Relaxed structures from a DFT study of In on Si's site at the C core of the basal 90° Shockley partial in SiC (P63mc)

They can include metastable forms and reference structures, such as a clean host or a free molecule. Learned potentials proposed many of the starting structures, and made any amorphous part.

The defect in the dipole's cell (C448InSi447, net moment 1 μB), relaxed in r2SCAN:
896
Lattice="19.5304 -20.1947 -1.4829 17.7455 20.1947 1.5496 0 0 12.3107" pbc="T T T"
C 7.021 -2.951 -0.1
Si 5.298 -2.28 -0.093
C 19.102 -17.97 -0.032
Si 20.901 -17.345 -0.031
C 15.689 -15.426 -0.014
C 20.984 -15.45 -0.008
Si 17.463 -14.802 -0.007
Si 22.776 -14.822 0
C 17.5 -12.909 0.014
C 22.815 -12.915 0.025
Si 15.737 -12.278 0.015
Si 21.041 -12.284 0.023
Si 26.387 -12.299 0.05
C 10.429 -10.421 0.023
C 15.737 -10.399 0.033
C 21.051 -10.388 0.041
Si 13.964 -9.784 0.033
Si 19.272 -9.759 0.041
C 8.648 -7.958 0.004
Si 10.423 -7.37 0.035
C 31.812 -5.314 0.028
Si 6.939 -4.846 -0.04
Si 28.178 -4.571 0.037
C 33.734 -2.811 -0.007
C 28.168 -2.599 0.002
Si 31.966 -2.149 -0.022
C 26.398 -10.384 0.054
Si 24.618 -9.739 0.051
C 13.943 -7.906 0.051
C 19.25 -7.863 0.061
C 24.615 -7.824 0.066
C 29.972 -7.818 0.053
Si 15.697 -7.262 0.06
Si 21.021 -7.228 0.067
Si 26.398 -7.171 0.067
C 10.416 -5.524 0.057
C 15.646 -5.378 0.084
C 20.967 -5.337 0.088
C 26.382 -5.251 0.082
Si 12.142 -4.83 0.08
Si 17.393 -4.729 0.09
Si 22.737 -4.69 0.096
C 12.087 -2.942 0.125
C 17.279 -2.836 0.114
C 22.62 -2.797 0.126
Si 10.319 -2.441 0.143
Si 15.484 -2.22 0.123
Si 20.793 -2.186 0.119
Si 26.224 -2.073 0.133
C 20.575 -0.303 0.139
Si 18.769 0.323 0.128
C 15.254 -0.335 0.15
Si 13.428 0.28 0.192
Si 24.046 0.37 0.196
C 25.84 -0.219 0.301
C 9.85 -0.608 0.458
C 8.424 -0.636 1.254
C 29.62 -0.194 1.303
C 2.891 -0.32 1.439
Si 4.709 0.289 1.389
Si 31.41 0.386 1.425
C 4.94 2.189 1.437
Si 6.778 2.831 1.449
Si 18.244 -17.333 1.509
C 23.655 -15.463 1.537
C 18.328 -15.441 1.529
Si 14.833 -14.779 1.528
Si 20.11 -14.811 1.534
C 14.857 -12.896 1.55
Si 7.766 -7.356 1.536
C 7.779 -5.499 1.518
C 4.425 -2.899 1.462
C 30.997 -2.757 1.53
Si 7.899 -2.44 1.466
Si 2.704 -2.218 1.46
Si 34.667 -2.185 1.526
Si 29.207 -2.049 1.501
C 34.875 -0.291 1.49
Si 36.678 0.332 1.504
C 31.586 2.274 1.498
Si 33.36 2.881 1.512
Si 28.165 3.019 1.525
C 6.811 4.728 1.514
C 28.178 4.867 1.541
Si 29.948 5.448 1.539
Si 10.43 10.447 1.545
C 15.798 12.31 1.531
C 21.1 12.281 1.535
Si 17.583 12.93 1.528
Si 22.873 12.885 1.535
Si 12.242 12.979 1.529
C 17.642 14.823 1.507
C 22.911 14.764 1.512
Si 19.433 15.448 1.502
Si 14.098 15.487 1.504
C 19.551 17.346 1.473
Si 17.807 17.994 1.472
C 20.151 -12.912 1.557
C 25.484 -12.923 1.585
Si 13.092 -12.276 1.551
Si 18.383 -12.283 1.557
Si 23.709 -12.284 1.571
C 13.089 -10.41 1.568
C 18.388 -10.394 1.576
C 23.723 -10.38 1.586
Si 11.314 -9.813 1.565
Si 16.614 -9.767 1.576
Si 21.94 -9.75 1.585
Si 27.291 -9.737 1.596
C 11.304 -7.953 1.576
C 16.589 -7.877 1.596
C 21.927 -7.847 1.603
C 27.296 -7.811 1.603
Si 13.055 -7.304 1.591
Si 18.352 -7.243 1.602
Si 23.706 -7.205 1.608
Si 29.079 -7.164 1.591
C 13.021 -5.43 1.617
C 18.295 -5.355 1.625
C 23.664 -5.307 1.628
C 29.091 -5.231 1.578
Si 9.55 -4.943 1.601
Si 14.753 -4.756 1.627
Si 20.054 -4.713 1.631
Si 30.923 -4.657 1.564
Si 25.444 -4.642 1.632
C 10.505 2.098 1.643
C 15.937 2.202 1.648
C 21.248 2.229 1.646
C 26.429 2.389 1.639
Si 12.303 2.776 1.645
Si 17.7 2.837 1.639
Si 22.986 2.876 1.645
C 12.239 4.68 1.604
C 17.614 4.726 1.611
C 22.92 4.759 1.611
Si 8.628 5.315 1.563
Si 14.022 5.335 1.604
Si 19.378 5.364 1.607
Si 24.663 5.429 1.596
C 8.637 7.241 1.557
C 13.993 7.243 1.579
C 19.338 7.256 1.584
C 24.642 7.298 1.577
C 29.954 7.317 1.559
Si 12.207 7.876 1.571
Si 17.558 7.879 1.579
Si 22.868 7.891 1.579
Si 28.18 7.917 1.562
C 12.208 9.787 1.553
C 17.549 9.77 1.558
C 22.856 9.762 1.563
Si 15.776 10.408 1.552
Si 21.088 10.394 1.556
Si 26.397 10.374 1.565
C 9.574 -3.12 1.664
C 14.651 -2.861 1.657
C 19.934 -2.82 1.655
C 25.35 -2.743 1.669
Si 12.867 -2.267 1.675
Si 18.126 -2.202 1.654
Si 23.486 -2.155 1.669
C 12.563 -0.381 1.75
C 17.919 -0.316 1.668
C 23.218 -0.278 1.721
Si 16.106 0.309 1.679
Si 21.418 0.338 1.682
Si 10.691 0.2 1.891
Si 26.622 0.544 1.883
Si 7.463 0.231 2.755
Si 28.831 0.548 2.806
C 5.607 -0.363 2.885
C 19.101 -17.969 3.047
Si 20.899 -17.343 3.048
Si 6.931 -4.868 3.048
C 7.006 -2.997 3
Si 5.328 -2.262 2.977
C 32.235 -0.262 2.978
Si 2.051 0.322 2.974
Si 34.033 0.349 3.024
C 7.677 2.122 2.969
C 2.237 2.215 2.989
C 34.205 2.239 3.049
C 29.008 2.394 3.042
Si 4.054 2.832 2.981
Si 30.767 2.942 3.045
Si 5.924 5.361 3.045
C 14.974 14.842 3.046
C 20.285 14.8 3.047
Si 22.065 15.41 3.047
Si 16.777 15.465 3.042
C 16.892 17.362 3.017
C 15.689 -15.426 3.064
C 20.982 -15.449 3.071
Si 17.463 -14.802 3.07
Si 22.774 -14.823 3.078
C 17.499 -12.908 3.092
C 22.813 -12.916 3.103
Si 15.737 -12.278 3.092
Si 21.04 -12.284 3.101
Si 26.388 -12.302 3.127
C 10.429 -10.42 3.101
C 15.737 -10.399 3.111
C 21.051 -10.388 3.119
C 26.4 -10.386 3.132
Si 13.964 -9.783 3.11
Si 19.272 -9.759 3.119
Si 24.618 -9.741 3.129
C 8.648 -7.957 3.082
C 13.942 -7.905 3.128
C 19.25 -7.863 3.138
C 24.615 -7.825 3.144
C 29.973 -7.819 3.131
Si 10.422 -7.368 3.116
Si 15.697 -7.261 3.137
Si 21.022 -7.229 3.144
Si 26.399 -7.171 3.145
C 10.417 -5.521 3.141
C 31.811 -5.314 3.106
Si 28.178 -4.571 3.115
C 33.733 -2.811 3.071
C 28.167 -2.599 3.08
Si 31.966 -2.149 3.056
Si 9.541 2.703 3.139
C 9.527 4.637 3.118
C 14.936 4.711 3.149
C 25.545 4.83 3.136
C 30.812 4.815 3.072
Si 11.321 5.304 3.133
Si 16.709 5.353 3.145
Si 22.03 5.38 3.145
Si 27.3 5.464 3.091
C 11.311 7.228 3.11
C 16.671 7.252 3.121
C 21.995 7.265 3.122
C 27.294 7.323 3.1
Si 9.531 7.878 3.097
Si 14.885 7.875 3.115
Si 20.219 7.881 3.119
Si 25.519 7.908 3.112
C 9.537 9.799 3.085
C 14.882 9.774 3.094
C 20.206 9.765 3.099
C 25.51 9.768 3.105
Si 13.105 10.422 3.089
Si 18.437 10.402 3.093
Si 23.737 10.381 3.099
C 13.126 12.333 3.071
C 18.455 12.296 3.071
C 23.739 12.254 3.079
Si 14.919 12.946 3.067
Si 20.232 12.913 3.069
C 15.646 -5.377 3.161
C 20.968 -5.337 3.166
C 26.382 -5.251 3.159
Si 12.142 -4.827 3.16
Si 17.393 -4.728 3.167
Si 22.737 -4.69 3.173
C 12.089 -2.94 3.206
C 17.277 -2.836 3.19
C 22.62 -2.797 3.203
Si 10.328 -2.416 3.229
Si 15.482 -2.221 3.198
Si 20.793 -2.186 3.197
Si 26.224 -2.073 3.211
C 15.25 -0.335 3.223
C 20.575 -0.303 3.216
Si 18.77 0.323 3.205
C 13.243 2.171 3.195
C 18.604 2.215 3.182
C 23.866 2.26 3.191
Si 15.019 2.819 3.181
Si 20.356 2.851 3.179
Si 25.569 2.969 3.175
C 20.275 4.736 3.151
Si 13.421 0.278 3.268
Si 24.046 0.37 3.274
C 25.84 -0.219 3.379
C 9.903 -0.576 3.525
C 8.314 -0.56 4.154
C 29.619 -0.194 4.381
C 4.434 -2.879 4.529
Si 7.891 -2.395 4.518
Si 2.709 -2.216 4.532
C 2.924 -0.319 4.497
Si 4.75 0.294 4.453
Si 31.409 0.386 4.503
C 4.934 2.187 4.514
Si 6.771 2.781 4.519
C 17.991 19.891 4.531
Si 18.243 -17.332 4.587
C 23.656 -15.467 4.613
C 18.327 -15.441 4.607
Si 14.833 -14.779 4.606
Si 20.109 -14.81 4.613
C 14.857 -12.896 4.628
C 20.15 -12.911 4.635
Si 13.092 -12.276 4.628
Si 18.383 -12.283 4.635
Si 23.711 -12.289 4.647
C 13.089 -10.41 4.645
Si 11.314 -9.813 4.643
Si 7.768 -7.358 4.616
C 7.781 -5.503 4.599
Si 30.923 -4.657 4.642
C 30.997 -2.757 4.608
Si 34.666 -2.185 4.605
Si 29.207 -2.049 4.578
C 34.873 -0.291 4.57
Si 36.675 0.334 4.585
C 31.585 2.274 4.576
Si 33.36 2.881 4.59
Si 28.165 3.019 4.603
C 6.817 4.689 4.575
C 28.178 4.867 4.618
Si 8.625 5.295 4.64
Si 29.948 5.448 4.617
C 8.635 7.228 4.634
C 29.954 7.317 4.637
Si 12.204 7.869 4.648
Si 28.179 7.917 4.64
C 12.206 9.783 4.629
C 17.55 9.77 4.635
C 22.856 9.763 4.64
Si 10.43 10.446 4.623
Si 15.776 10.408 4.629
Si 21.087 10.393 4.634
Si 26.397 10.375 4.643
C 15.799 12.31 4.609
C 21.098 12.278 4.613
Si 17.583 12.93 4.606
Si 22.87 12.878 4.615
Si 12.242 12.979 4.607
C 17.641 14.822 4.585
C 22.906 14.752 4.592
Si 19.432 15.448 4.581
Si 14.098 15.487 4.582
C 19.547 17.345 4.554
Si 17.805 17.995 4.552
C 25.487 -12.936 4.657
C 18.388 -10.394 4.654
C 23.725 -10.384 4.663
Si 16.614 -9.767 4.654
Si 21.941 -9.751 4.662
Si 27.292 -9.738 4.673
C 11.304 -7.952 4.655
C 16.589 -7.877 4.673
C 21.927 -7.848 4.68
C 27.296 -7.811 4.68
Si 13.056 -7.304 4.669
Si 18.352 -7.243 4.68
Si 23.706 -7.205 4.686
Si 29.079 -7.164 4.668
C 13.022 -5.43 4.694
C 18.296 -5.355 4.701
C 23.664 -5.307 4.706
C 29.091 -5.231 4.655
Si 9.544 -4.924 4.677
Si 14.755 -4.756 4.704
Si 20.054 -4.713 4.708
Si 25.444 -4.642 4.709
C 9.56 -3.091 4.738
C 14.656 -2.862 4.736
C 19.934 -2.82 4.732
C 25.35 -2.743 4.747
Si 18.127 -2.202 4.73
Si 23.486 -2.155 4.747
C 17.919 -0.317 4.743
C 10.509 2.087 4.722
C 15.937 2.201 4.725
C 21.248 2.229 4.723
C 26.429 2.389 4.716
Si 12.303 2.771 4.722
Si 17.7 2.837 4.716
Si 22.986 2.876 4.723
C 12.236 4.675 4.681
C 17.614 4.725 4.689
C 22.92 4.759 4.688
Si 14.02 5.333 4.681
Si 19.379 5.364 4.685
Si 24.663 5.429 4.674
C 13.991 7.241 4.657
C 19.339 7.256 4.661
C 24.642 7.298 4.655
Si 17.558 7.879 4.657
Si 22.868 7.891 4.657
Si 12.873 -2.264 4.754
C 12.581 -0.38 4.834
C 23.217 -0.278 4.799
Si 16.106 0.308 4.754
Si 21.417 0.338 4.759
Si 10.712 0.185 4.963
Si 26.622 0.544 4.961
Si 7.483 0.214 5.802
Si 28.831 0.548 5.884
C 5.616 -0.36 5.96
Si 2.071 0.321 6.044
C 7.681 2.112 6.042
C 19.102 -17.969 6.123
Si 20.901 -17.344 6.125
C 15.689 -15.425 6.142
C 20.982 -15.449 6.148
Si 17.462 -14.802 6.149
Si 6.935 -4.857 6.122
C 7.013 -2.983 6.067
C 33.732 -2.811 6.149
Si 5.333 -2.258 6.055
Si 31.965 -2.148 6.133
C 32.233 -0.262 6.056
Si 34.03 0.349 6.102
C 2.239 2.214 6.065
C 34.204 2.239 6.127
C 29.008 2.394 6.12
Si 4.054 2.828 6.062
Si 30.767 2.942 6.123
Si 5.929 5.341 6.115
C 13.126 12.331 6.148
C 18.456 12.298 6.149
Si 14.919 12.946 6.144
Si 20.233 12.915 6.147
C 14.974 14.842 6.124
C 20.287 14.804 6.124
Si 22.068 15.417 6.121
Si 16.776 15.465 6.12
C 16.891 17.362 6.096
Si 22.775 -14.824 6.156
C 17.499 -12.908 6.17
C 22.813 -12.917 6.18
Si 15.737 -12.278 6.17
Si 21.041 -12.284 6.178
Si 26.388 -12.302 6.2
C 10.429 -10.422 6.179
C 15.737 -10.399 6.188
C 21.051 -10.388 6.197
C 26.4 -10.386 6.207
Si 13.964 -9.784 6.187
Si 19.272 -9.76 6.197
Si 24.618 -9.741 6.206
C 8.65 -7.959 6.159
C 13.944 -7.906 6.204
C 19.25 -7.863 6.216
C 24.615 -7.825 6.221
C 29.973 -7.819 6.208
Si 10.422 -7.363 6.191
Si 15.698 -7.262 6.214
Si 21.022 -7.229 6.222
Si 26.399 -7.171 6.223
C 10.415 -5.513 6.214
C 15.648 -5.378 6.238
C 20.968 -5.337 6.243
C 26.382 -5.251 6.237
C 31.811 -5.314 6.183
Si 12.142 -4.826 6.236
Si 17.394 -4.729 6.244
Si 28.178 -4.571 6.192
C 28.167 -2.599 6.157
Si 9.544 2.693 6.215
C 9.527 4.63 6.197
C 14.935 4.71 6.226
C 20.275 4.736 6.229
C 25.545 4.83 6.214
C 30.812 4.815 6.15
Si 11.319 5.3 6.211
Si 16.709 5.353 6.222
Si 22.03 5.38 6.223
Si 27.3 5.463 6.168
C 11.31 7.224 6.188
C 16.671 7.252 6.198
C 21.995 7.265 6.199
C 27.294 7.323 6.177
Si 9.53 7.872 6.173
Si 14.884 7.874 6.192
Si 20.219 7.881 6.197
Si 25.519 7.908 6.19
C 9.537 9.796 6.162
C 14.882 9.773 6.171
C 20.206 9.764 6.177
C 25.511 9.768 6.183
Si 13.105 10.42 6.165
Si 18.437 10.402 6.17
Si 23.737 10.38 6.177
C 23.74 12.253 6.158
Si 22.737 -4.69 6.251
C 12.09 -2.94 6.282
C 17.281 -2.836 6.268
C 22.619 -2.797 6.281
Si 10.327 -2.412 6.304
Si 15.488 -2.221 6.275
Si 20.792 -2.187 6.274
Si 26.223 -2.073 6.288
C 15.261 -0.335 6.301
C 20.574 -0.303 6.293
Si 13.437 0.277 6.344
Si 18.768 0.322 6.282
C 13.246 2.17 6.273
C 18.604 2.214 6.26
C 23.865 2.259 6.268
Si 15.019 2.818 6.259
Si 20.356 2.85 6.257
Si 25.569 2.969 6.253
Si 24.045 0.37 6.351
C 25.84 -0.219 6.457
C 9.909 -0.575 6.586
C 8.327 -0.557 7.2
C 29.619 -0.194 7.459
Si 4.763 0.291 7.535
C 4.434 -2.88 7.604
Si 7.894 -2.39 7.593
Si 2.711 -2.216 7.609
C 2.931 -0.32 7.573
C 34.875 -0.291 7.644
Si 31.409 0.386 7.581
C 4.939 2.184 7.593
Si 6.776 2.776 7.597
C 19.551 17.347 7.628
Si 17.808 17.995 7.628
C 18.003 19.891 7.603
Si 18.244 -17.333 7.664
C 23.657 -15.466 7.69
C 18.328 -15.441 7.684
Si 14.833 -14.779 7.684
Si 20.11 -14.811 7.69
C 14.857 -12.896 7.705
C 20.151 -12.912 7.713
C 25.484 -12.924 7.728
Si 13.092 -12.276 7.706
Si 18.383 -12.283 7.712
Si 23.709 -12.285 7.723
C 13.089 -10.41 7.722
C 18.389 -10.394 7.731
C 23.723 -10.381 7.74
Si 11.314 -9.813 7.72
Si 16.614 -9.767 7.731
Si 21.941 -9.75 7.74
C 11.304 -7.952 7.729
Si 7.768 -7.359 7.691
Si 13.057 -7.306 7.744
Si 29.079 -7.165 7.745
C 7.782 -5.505 7.672
C 29.091 -5.231 7.733
Si 30.923 -4.657 7.719
C 30.997 -2.757 7.686
Si 34.666 -2.185 7.681
Si 29.207 -2.049 7.656
Si 36.677 0.333 7.656
C 31.585 2.274 7.654
Si 33.359 2.881 7.668
Si 28.165 3.019 7.681
C 6.818 4.687 7.65
C 28.178 4.867 7.696
Si 8.626 5.294 7.717
Si 29.948 5.448 7.694
C 8.635 7.227 7.711
C 13.991 7.241 7.734
C 19.338 7.256 7.739
C 24.642 7.298 7.733
C 29.954 7.317 7.714
Si 12.204 7.868 7.725
Si 17.558 7.879 7.734
Si 22.868 7.891 7.735
Si 28.18 7.916 7.718
C 12.206 9.782 7.706
C 17.55 9.77 7.713
C 22.855 9.762 7.718
Si 10.43 10.445 7.699
Si 15.776 10.408 7.707
Si 21.088 10.393 7.712
Si 26.398 10.374 7.72
C 15.799 12.31 7.686
C 21.099 12.28 7.69
Si 17.583 12.931 7.684
Si 22.871 12.882 7.691
Si 12.241 12.979 7.684
C 17.642 14.823 7.662
C 22.908 14.759 7.667
Si 19.433 15.45 7.658
Si 14.097 15.486 7.659
Si 27.291 -9.738 7.75
C 16.589 -7.877 7.751
C 21.927 -7.847 7.758
C 27.296 -7.811 7.758
Si 18.352 -7.243 7.758
Si 23.706 -7.205 7.763
C 13.025 -5.434 7.768
C 18.296 -5.356 7.78
C 23.664 -5.307 7.783
Si 9.543 -4.923 7.753
Si 14.757 -4.757 7.78
Si 20.054 -4.713 7.786
Si 25.444 -4.642 7.787
C 9.563 -3.09 7.816
C 14.662 -2.864 7.81
C 19.935 -2.82 7.81
C 25.349 -2.743 7.824
Si 12.882 -2.269 7.828
Si 18.127 -2.202 7.809
Si 23.485 -2.155 7.824
C 17.92 -0.317 7.823
Si 16.108 0.308 7.834
Si 21.417 0.338 7.837
C 10.513 2.079 7.801
C 15.937 2.201 7.803
C 21.247 2.229 7.801
C 26.429 2.389 7.794
Si 12.303 2.77 7.799
Si 17.7 2.837 7.794
Si 22.986 2.876 7.801
C 12.237 4.674 7.759
C 17.614 4.725 7.766
C 22.92 4.759 7.766
Si 14.02 5.333 7.758
Si 19.378 5.364 7.762
Si 24.663 5.428 7.751
C 12.597 -0.384 7.905
C 23.217 -0.278 7.876
Si 10.739 0.17 8.024
Si 26.622 0.544 8.039
Si 7.515 0.204 8.845
Si 28.831 0.548 8.962
C 6.999 -3.01 9.13
Si 5.333 -2.267 9.134
C 5.631 -0.368 9.051
C 32.235 -0.262 9.133
Si 2.06 0.321 9.113
C 7.686 2.114 9.127
C 2.242 2.214 9.142
Si 4.061 2.827 9.142
C 19.103 -17.97 9.2
Si 20.902 -17.346 9.202
C 20.985 -15.45 9.226
C 15.689 -15.426 9.219
Si 17.463 -14.802 9.226
Si 22.777 -14.822 9.233
C 17.5 -12.909 9.247
Si 15.737 -12.278 9.248
C 8.649 -7.957 9.237
Si 6.928 -4.87 9.192
C 33.734 -2.81 9.226
C 28.167 -2.599 9.235
Si 31.966 -2.148 9.211
Si 34.033 0.349 9.178
C 34.205 2.239 9.205
C 29.007 2.394 9.198
Si 30.767 2.942 9.2
C 30.812 4.815 9.228
Si 5.925 5.359 9.184
Si 27.3 5.463 9.246
Si 9.532 7.877 9.249
C 9.538 9.798 9.238
C 14.882 9.774 9.249
Si 13.105 10.422 9.242
Si 18.437 10.402 9.248
C 13.126 12.333 9.225
C 18.456 12.297 9.226
C 23.74 12.252 9.234
Si 14.919 12.946 9.221
Si 20.233 12.915 9.224
C 14.974 14.842 9.201
C 20.287 14.804 9.201
Si 22.068 15.417 9.197
Si 16.776 15.465 9.197
C 16.891 17.362 9.171
C 22.815 -12.915 9.257
Si 21.041 -12.284 9.256
Si 26.387 -12.3 9.278
C 10.429 -10.421 9.256
C 15.737 -10.399 9.266
C 21.051 -10.388 9.274
C 26.399 -10.384 9.286
Si 13.964 -9.784 9.265
Si 19.272 -9.759 9.274
Si 24.618 -9.74 9.284
C 13.943 -7.906 9.283
C 19.25 -7.863 9.294
C 24.615 -7.824 9.299
C 29.972 -7.818 9.285
Si 10.423 -7.366 9.267
Si 15.697 -7.262 9.292
Si 21.021 -7.228 9.3
Si 26.398 -7.171 9.3
C 10.419 -5.518 9.287
C 15.647 -5.378 9.316
C 20.967 -5.337 9.321
C 26.382 -5.251 9.315
C 31.812 -5.314 9.261
Si 12.15 -4.835 9.312
Si 17.394 -4.729 9.323
Si 22.737 -4.69 9.329
Si 28.178 -4.571 9.27
C 17.28 -2.836 9.347
C 18.604 2.214 9.338
C 23.865 2.259 9.346
Si 9.543 2.696 9.291
Si 15.019 2.818 9.337
Si 20.356 2.85 9.335
Si 25.569 2.969 9.331
C 9.528 4.633 9.275
C 14.936 4.71 9.303
C 20.274 4.736 9.306
C 25.545 4.83 9.291
Si 11.321 5.302 9.288
Si 16.709 5.353 9.3
Si 22.029 5.38 9.301
C 11.311 7.227 9.267
C 16.671 7.252 9.276
C 21.995 7.265 9.277
C 27.294 7.323 9.255
Si 14.885 7.874 9.269
Si 20.219 7.881 9.274
Si 25.519 7.908 9.268
C 20.206 9.764 9.254
C 25.511 9.768 9.261
Si 23.737 10.38 9.253
C 12.113 -2.957 9.355
C 22.619 -2.797 9.359
Si 10.361 -2.434 9.373
Si 15.486 -2.222 9.354
Si 20.793 -2.186 9.352
Si 26.223 -2.073 9.366
C 15.258 -0.336 9.382
C 20.575 -0.303 9.372
Si 13.433 0.277 9.423
Si 18.769 0.322 9.361
Si 24.045 0.37 9.429
C 13.244 2.17 9.352
C 25.839 -0.219 9.535
C 9.971 -0.609 9.637
C 8.446 -0.674 10.097
C 29.62 -0.194 10.536
Si 7.92 -2.408 10.618
C 2.902 -0.322 10.638
Si 4.728 0.283 10.612
Si 18.245 -17.333 10.741
C 4.428 -2.897 10.676
Si 2.707 -2.22 10.684
Si 29.207 -2.049 10.734
C 34.876 -0.292 10.722
Si 36.679 0.332 10.735
Si 31.41 0.386 10.658
C 4.949 2.186 10.677
C 31.586 2.274 10.731
Si 6.787 2.835 10.678
Si 33.36 2.881 10.745
C 6.812 4.73 10.714
C 22.904 14.748 10.742
C 17.642 14.822 10.739
Si 19.432 15.448 10.734
Si 14.098 15.487 10.737
C 19.549 17.345 10.703
Si 17.807 17.995 10.704
C 17.997 19.891 10.675
C 23.658 -15.464 10.768
C 18.329 -15.442 10.762
Si 14.833 -14.779 10.762
Si 20.111 -14.812 10.767
C 14.857 -12.896 10.783
C 20.152 -12.912 10.79
C 25.487 -12.925 10.812
Si 13.092 -12.276 10.784
Si 18.383 -12.283 10.79
Si 23.71 -12.285 10.802
C 13.089 -10.41 10.8
C 18.389 -10.394 10.809
C 23.723 -10.381 10.818
Si 11.314 -9.814 10.797
Si 16.614 -9.767 10.809
Si 21.941 -9.75 10.818
Si 27.291 -9.737 10.829
C 11.304 -7.953 10.807
C 16.589 -7.877 10.829
C 21.927 -7.847 10.836
C 27.295 -7.81 10.836
Si 7.766 -7.357 10.77
Si 13.056 -7.307 10.824
Si 18.352 -7.243 10.835
Si 23.705 -7.205 10.841
Si 29.079 -7.164 10.824
C 7.781 -5.501 10.75
C 29.092 -5.231 10.811
Si 9.549 -4.936 10.828
Si 30.923 -4.657 10.797
C 30.997 -2.757 10.763
Si 34.667 -2.185 10.759
Si 28.165 3.019 10.758
C 12.238 4.678 10.837
C 17.614 4.726 10.844
C 22.92 4.759 10.844
C 28.178 4.867 10.774
Si 8.63 5.314 10.794
Si 14.022 5.334 10.835
Si 19.378 5.364 10.84
Si 24.663 5.428 10.829
Si 29.948 5.448 10.772
C 8.638 7.24 10.787
C 13.993 7.243 10.811
C 19.338 7.256 10.817
C 24.642 7.298 10.81
C 29.954 7.317 10.792
Si 12.207 7.875 10.801
Si 17.558 7.879 10.812
Si 22.868 7.891 10.812
Si 28.18 7.917 10.795
C 12.208 9.787 10.783
C 17.549 9.77 10.79
C 22.855 9.762 10.796
Si 10.43 10.447 10.777
Si 15.776 10.408 10.784
Si 21.087 10.392 10.789
Si 26.397 10.375 10.798
C 15.799 12.31 10.764
C 21.097 12.277 10.767
Si 17.583 12.93 10.761
Si 22.869 12.877 10.767
Si 12.242 12.979 10.762
C 13.024 -5.434 10.851
C 18.295 -5.355 10.858
C 23.664 -5.306 10.861
Si 14.755 -4.757 10.86
Si 20.054 -4.713 10.864
Si 25.444 -4.642 10.865
C 9.578 -3.111 10.882
C 14.658 -2.863 10.892
C 19.934 -2.82 10.888
C 25.35 -2.743 10.902
Si 12.875 -2.269 10.908
Si 18.126 -2.202 10.888
Si 23.486 -2.155 10.902
C 17.919 -0.317 10.902
Si 16.107 0.308 10.913
Si 21.417 0.338 10.915
C 10.502 2.09 10.885
C 15.937 2.201 10.881
C 21.248 2.229 10.879
C 26.429 2.389 10.872
Si 12.303 2.773 10.878
Si 17.7 2.837 10.872
Si 22.986 2.876 10.879
C 12.583 -0.382 10.993
C 23.217 -0.278 10.954
Si 10.717 0.19 11.096
Si 26.622 0.544 11.116
In 7.475 0.276 11.838
Si 28.831 0.548 12.039
C 5.418 -0.43 12.159
C 32.235 -0.262 12.211
Si 2.063 0.318 12.2
C 2.241 2.211 12.22
C 7.72 2.363 12.231
Si 4.058 2.829 12.218
C 16.892 17.362 12.249
Si 34.033 0.349 12.256
C 34.205 2.239 12.282
C 29.008 2.394 12.275
Si 30.767 2.942 12.278
C 30.812 4.815 12.305
Si 5.928 5.358 12.271
Si 27.3 5.463 12.324
C 11.319 7.242 12.344
C 27.294 7.323 12.333
Si 9.534 7.881 12.328
Si 14.885 7.875 12.348
Si 25.519 7.908 12.345
C 9.538 9.801 12.317
C 14.882 9.774 12.327
C 20.206 9.765 12.332
C 25.511 9.768 12.338
Si 13.105 10.422 12.32
Si 18.437 10.401 12.326
Si 23.737 10.381 12.332
C 13.126 12.333 12.304
C 18.455 12.296 12.304
C 23.739 12.253 12.312
Si 14.919 12.946 12.299
Si 20.232 12.913 12.302
C 14.974 14.842 12.279
C 20.285 14.8 12.279
Si 22.065 15.41 12.27
Si 16.777 15.465 12.275
C 13.243 2.172 12.43
C 18.604 2.215 12.415
C 23.866 2.26 12.424
Si 9.551 2.767 12.373
Si 15.019 2.82 12.415
Si 20.356 2.851 12.413
Si 25.569 2.969 12.408
C 9.553 4.684 12.353
C 14.935 4.712 12.381
C 20.275 4.736 12.384
C 25.545 4.83 12.369
Si 11.332 5.326 12.366
Si 16.709 5.354 12.378
Si 22.03 5.38 12.378
C 16.671 7.252 12.354
C 21.995 7.265 12.355
Si 20.219 7.881 12.352
C 17.998 19.89 13.757
